Crystal, Space group, Method, Remark, Bulk over shear modulus, Longitudinal sound speed [km/s], Transverse sound speed [km/s], Mean sound speed [km/s], Debye temperature [K], Minimum lattice thermal conductivity [W/(m K)]
Y₈BTe₄Se₃, #166, r2SCAN+rVV10, "metallic, and in good metals electrons carry most of the heat", 1.61, 4.77, 2.78, 3.09, 311, 0.66
CaSiN2, I-42d, r²SCAN, -, 1.79, 8.86, 5.02, 5.58, 726, 2.0
K₂C₂ (dipotassium acetylide), #142, r²SCAN, -, 2.40, 4.46, 2.31, 2.58, 259, 0.57
BaB₂S₃O₁₃, #62, r²SCAN, -, 1.44, 4.62, 2.77, 3.07, 392, 1.0
YScAu₆, #25, r²SCAN, "metallic, and in good metals electrons carry most of the heat", 3.54, 3.41, 1.54, 1.74, 195, 0.51
MgPdIr₂O₆, #65, r²SCAN, "metallic, and in good metals electrons carry most of the heat", 3.36, 5.66, 2.61, 2.94, 392, 1.2
Sr2NiRuO6, Fm-3m, r2SCAN+U, "metallic, and in good metals electrons carry most of the heat", 2.09, 6.51, 3.52, 3.93, 510, 1.4
Y₂Rh₃GaSi₄, #115, r²SCAN, "metallic, and in good metals electrons carry most of the heat", 3.42, 5.58, 2.56, 2.89, 336, 0.91
Hf₃Fe₂Si₃, #63, r²SCAN, "metallic, and in good metals electrons carry most of the heat", 1.58, 5.44, 3.19, 3.53, 423, 1.1
MgNi₂SbO₆, #146, r2SCAN+U, -, 5.12, 6.19, 2.44, 2.76, 378, 1.3
Y₆SiTe₃S₂, #12, r2SCAN+rVV10, "metallic, and in good metals electrons carry most of the heat", 1.60, 5.05, 2.95, 3.27, 331, 0.70
AlCr₂VO₆, #146, r2SCAN+U, -, 1.92, 9.08, 5.03, 5.61, 787, 2.4
CaTi(SO₄)₃, #161, r²SCAN, -, 2.55, 6.18, 3.13, 3.51, 428, 1.2
SrCo₂Ga₂, #139, r²SCAN, "metallic, and in good metals electrons carry most of the heat", 1.50, 4.10, 2.44, 2.70, 304, 0.72
HoPdZn, #189, r²SCAN, "metallic, and in good metals electrons carry most of the heat", 3.73, 3.73, 1.66, 1.87, 208, 0.55
NbWCr₄, #216, r²SCAN, "metallic, and in good metals electrons carry most of the heat", 3.58, 6.03, 2.72, 3.06, 385, 1.1
Sc2Mg2Cu, I4/mmm, r²SCAN, "metallic, and in good metals electrons carry most of the heat", 1.69, 5.64, 3.25, 3.60, 391, 0.90
K2NiZr2F12·6H2O, P21/c, r2SCAN+U, -, 2.55, 3.92, 1.99, 2.23, 299, 0.89
Hf2Pd2Cu2InAl, P-4m2, r²SCAN, "metallic, and in good metals electrons carry most of the heat", 3.34, 4.46, 2.06, 2.32, 274, 0.75
Sr₂CaV₂O₈, #166, r²SCAN, -, 2.71, 5.84, 2.90, 3.26, 405, 1.1
BaCaNiZn, #160, r2SCAN+rVV10, "metallic, and in good metals electrons carry most of the heat", 2.86, 3.00, 1.47, 1.65, 157, 0.34
SrAg₂Ga₂, #129, r²SCAN, "metallic, and in good metals electrons carry most of the heat", 3.04, 3.63, 1.74, 1.95, 208, 0.51
Mo₂Co₅Rh, #38, r²SCAN, "metallic, and in good metals electrons carry most of the heat", 1.94, 6.22, 3.44, 3.83, 498, 1.4
Nb₆RhIr, #200, r²SCAN, "metallic, and in good metals electrons carry most of the heat", 2.18, 5.89, 3.15, 3.51, 406, 1.0